Relaxed structures from a DFT study of the aqueous cleavage of the Si-Ge bond of Si(OH)F2-GeH3 (a cluster model of SiGe) by F⁻; 3 further explicit waters

They can include metastable forms and fragments. Learned potentials proposed many of the starting structures.

The reactants' complex (3 F, 1 Ge, 10 H, 4 O and 1 Si atoms, charge -1, singlet), relaxed in B3LYP-D4 in a continuum of water:
19
pbc="F F F"
O -1.169 1.201 -1.935
Si -1.103 2.135 -0.637
F -1.024 3.66 -1.181
F -2.53 2.123 0.137
Ge 0.63 1.763 0.949
F -0.719 -1.189 -1.875
O -1.699 -1.916 0.512
O 0.929 -2.332 1.586
O 1.694 -1.452 -0.906
H -0.978 0.175 -1.911
H 0.768 3.01 1.841
H 0.287 0.547 1.821
H 1.956 1.514 0.211
H -0.863 -2.089 0.992
H -1.392 -1.658 -0.39
H 1.087 -1.605 2.208
H 1.279 -1.999 0.722
H 2.052 -0.555 -0.828
H 0.794 -1.335 -1.316

The products' complex (3 F, 1 Ge, 10 H, 4 O and 1 Si atoms, charge -1, singlet), relaxed in B3LYP-D4 in a continuum of water:
19
pbc="F F F"
O -1.103 -1.151 1.364
Si -0.868 -1.817 -0.156
F -2.224 -0.973 -0.782
F -1.619 -3.233 -0.524
Ge -0.656 2.564 -0.591
F 0.452 -2.686 0.443
O 0.142 -1.108 -1.292
O 2.462 0.008 -0.292
O 1.224 0.242 2.241
H -1.841 -0.524 1.399
H -0.771 1.808 -1.926
H -1.24 3.979 -0.76
H 0.823 2.669 -0.184
H -1.441 1.815 0.497
H -0.302 -0.457 -1.857
H 1.674 -0.421 -0.703
H 3.15 -0.675 -0.304
H 0.4 -0.241 2.024
H 1.736 0.202 1.403

An intermediate (3 F, 1 Ge, 10 H, 4 O and 1 Si atoms, charge -1, singlet), relaxed in B3LYP-D4 in a continuum of water:
19
pbc="F F F"
O -0.087 0.836 -1.772
Si -0.469 -0.79 -1.559
F -2.132 -0.389 -1.627
F 1.232 -1.203 -1.526
Ge -0.825 -1.838 0.562
F -0.617 -1.673 -2.943
O 0.788 1.228 2.074
O -0.912 2.465 0.294
O 2.767 0.135 0.418
H 0.865 1.014 -1.816
H 0.461 -2.307 1.281
H -1.567 -0.895 1.54
H -1.731 -3.085 0.412
H 0.294 0.493 2.469
H 0.136 1.674 1.479
H -1.846 2.284 0.478
H 2.062 0.506 0.996
H 2.282 -0.376 -0.257
H -0.699 1.92 -0.501

An intermediate (3 F, 1 Ge, 10 H, 4 O and 1 Si atoms, charge -1, singlet), relaxed in B3LYP-D4 in a continuum of water:
19
pbc="F F F"
O 2.476 0.276 -0.84
Si 2.004 -1.151 -1.314
F 3.232 -1.963 -1.919
F 0.9 -1.131 -2.461
Ge -2.186 -0.958 -0.253
F 1.402 -2.064 -0.156
O -1.103 2.157 -1.021
O 0.255 0.039 2.448
O 1.092 1.824 0.553
H -0.424 -0.488 1.979
H -3.68 -1.378 0.145
H -1.871 -2.328 -1.018
H -1.569 -1.481 1.142
H -1.5 1.255 -0.862
H -1.768 2.779 -0.685
H -0.208 0.402 3.22
H 0.768 1.25 1.292
H 1.897 0.935 -0.261
H 0.284 2.025 0.012

An intermediate (3 F, 1 Ge, 10 H, 4 O and 1 Si atoms, charge -1, singlet), relaxed in B3LYP-D4 in a continuum of water:
19
pbc="F F F"
O 0.375 -0.803 -1.438
Si 0.534 0.484 -2.3
F 0.159 0.282 -3.848
F -0.379 1.726 -1.851
Ge 1.248 2.197 1.536
F 2.018 1.095 -2.343
O -1.409 -1.762 1.811
O 0.923 -0.954 0.989
O -2.05 -1.897 -0.824
H 0.728 -0.908 -0.052
H 1.933 2.897 2.794
H -0.065 3.1 1.546
H 2.02 3.054 0.436
H -1.413 -2.65 2.202
H -1.774 -1.871 0.893
H 0.051 -1.274 1.408
H 1.05 0.048 1.265
H -2.747 -1.281 -1.096
H -1.203 -1.48 -1.127
